{"compound": "SrLaVO4", "space_group": "Cmcm", "method": "PBEsol", "density of states within about 0.4 eV of the Fermi level [states/eV per atom]": 0.335, "spin polarisation near the Fermi level [%]": 53.74, "largest spin moment on one atom [μB]": 1.270}
{"compound": "1:2 ordered perovskite Ba3CoTa2O9", "system": "neutral antisite Co on the Ta sublattice (CoTa), calculated in a cell of 30 atoms", "method": "LDA", "density of states within about 0.4 eV of the Fermi level [states/eV per atom]": 0.354, "spin polarisation near the Fermi level [%]": -82.79, "net spin moment of the cell [μB]": 7.988, "largest spin moment on one atom [μB]": 2.699}
{"compound": "Al1 Mg1 Pt6", "space_group": "P4/mmm", "system": "neutral Pt vacancy defect (VPt) (next to 4 Mg and 8 Pt), calculated in a cell of 32 atoms", "method": "r2SCAN", "density of states within about 0.4 eV of the Fermi level [states/eV per atom]": 0.676}
{"compound": "S1 Zr1", "space_group": "P4/nmm", "system": "N-on-S substitution (NS), 1 of 16 replaced", "method": "r2SCAN+D3(BJ)", "density of states within about 0.4 eV of the Fermi level [states/eV per atom]": 0.485}
{"compound": "K2Mo3As3", "space_group": "P-6m2", "system": "W substituting for Mo (site 2 of 2), 1 in 12", "method": "HSE12s", "remark": "doubtful: the cell isn't fully relaxed", "density of states within about 0.4 eV of the Fermi level [states/eV per atom]": 0.335}
{"compound": "La6In2Al", "space_group": "P31m", "system": "neutral In vacancy, 27-atom cell", "method": "PBEsol", "density of states within about 0.4 eV of the Fermi level [states/eV per atom]": 1.295}
{"compound": "Al11 Ti4 Zn1", "space_group": "P4mm", "system": "Ga-on-Al substitution (GaAl) (site 6 of 7), doped with 9.09% gallium", "method": "PBEsol", "density of states within about 0.4 eV of the Fermi level [states/eV per atom]": 0.357}
{"compound": "CsCl-type PdIn", "system": "Bi-on-Pd substitution (BiPd), 1 of 16 replaced", "method": "optB88-vdW", "density of states within about 0.4 eV of the Fermi level [states/eV per atom]": 0.325}
{"compound": "Mo1 Si1 Ti1", "space_group": "P31m", "system": "Nb-on-Ti substitution (NbTi), 1 of 9 replaced", "method": "HSE12s", "density of states within about 0.4 eV of the Fermi level [states/eV per atom]": 0.585}
{"compound": "Nb2SC MAX phase", "space_group": "P63/mmc", "method": "r2SCAN", "density of states within about 0.4 eV of the Fermi level [states/eV per atom]": 0.425}
{"compound": "Pt2CuAgBi4", "space_group": "P2/m", "method": "r2SCAN", "density of states within about 0.4 eV of the Fermi level [states/eV per atom]": 0.374, "energy of mixing from PtAgBi2 and PtCuBi2 in the P-3m1 structure [meV/atom]": 15.09}
{"compound": "Al10 Mo1 Ni1", "space_group": "R-3", "system": "Mn-on-Ni substitution (MnNi), 1 of 4 replaced", "method": "r2SCAN+rVV10", "density of states within about 0.4 eV of the Fermi level [states/eV per atom]": 0.443}
{"compound": "Cu1 Rh1 V6", "space_group": "Pm-3", "system": "Fe-on-Rh substitution (Fe_Rh), 1 of 4 replaced", "method": "r2SCAN+rVV10", "density of states within about 0.4 eV of the Fermi level [states/eV per atom]": 0.957}
{"compound": "Bi2 Ga1 Hf6", "space_group": "P-62m", "method": "PBEsol", "density of states within about 0.4 eV of the Fermi level [states/eV per atom]": 0.409, "shear modulus (Hill average) [GPa]": 54.88, "Young's modulus (Hill average) [GPa]": 142.5, "elastic constant C11 [GPa]": 197.3, "elastic constant C12 [GPa]": 92.03, "elastic constant C13 [GPa]": 84.60}
{"compound": "hP12-WB2", "space_group": "P63/mmc", "system": "Ta-on-W substitution (TaW), 1 of 16 replaced", "method": "r2SCAN", "density of states within about 0.4 eV of the Fermi level [states/eV per atom]": 0.251}
{"compound": "Y2PdGa7", "space_group": "P4mm", "method": "BEEF-vdW", "density of states within about 0.4 eV of the Fermi level [states/eV per atom]": 0.313}